Calculated properties

| Compound | Symmetry | System | Method | Magnetic moment per atom [Bohr magnetons per atom] | measured |
|---|---|---|---|---|---|
| Mn₃WO₆ (manganese tungsten oxide) | #146 | - | GGA-PBEsol | 0.50 | - |
| γ′-Fe4C | Pm-3m | - | GGA-PBEsol | 1.58 | - |
| Mn₅AgF₁₂ (manganese silver fluoride) | #65 | - | r²SCAN | 1.33 | - |
| AlMn₂B₂ MAB phase | - | under uniaxial strain of +1% in the [100] direction | r²SCAN | 0.82 | - |
| FeNiB (iron nickel boride) | #69 | ε = +3% along [001], all other strain components zero | LDA (VWN) | 0.50 | - |
| Bi₂DyO₄I | #123 | - | GGA-PBEsol | 0.63 | - |
| CoFe intermetallic | #38 | - | GGA-PBE | 2.18 | CoFe (CuZn type, Pm-3m): saturation moment per atom 2.35 μB (0 K, ordered state) |
| FePtNi₆ intermetallic | #123 | - | LDA | 0.80 | - |